Computed values

A-site-ordered perovskite Cu₃Ru₄LaO₁₂, fluorine-on-oxygen substitution, sublattice concentration 1/24; HISS (remark: doubtful: the cells may differ in a second way, such as a distortion that only some of them made, so their differences needn't come from the stated change); electronic density of states near the Fermi level (within about 0.4 eV): 0.199 states/eV per atom
hexagonal Co₃Ir₂ (space group P6̄m2, hexagonal); DFT-LDA; electronic density of states near the Fermi level (within about 0.4 eV): 1.339 states/eV per atom; spin polarisation near the Fermi level: 0.54 %; maximum site-projected spin moment: 1.656 Bohr magnetons